hydroxylated α-cristobalite SiO₂(101) (single silanols, 4.9 OH/nm²), band of the O-C stretch of CH3 bonded to O (mixed with the Hf-O stretch of O bonded to C and Hf; the highest in wavenumber of 3 such; one mode per cell) at the reacting site before the step O-Hf(OMe)3* → O-HfH(OMe)2* + H2C=O (earlier: Hf(OMe)4 monomer binds at O-H and loses OMe as MeOH), slab model with a cell area of 1.6 nm²
functional: r2SCAN+rVV10
mean bond length ⟨r⟩ of the stretching bonds: 1.398 Å
Cartesian harmonic force constant k coupling the two atoms along their bond: 23.3 eV/Å²
proportion of the band due to the named motion: 76 %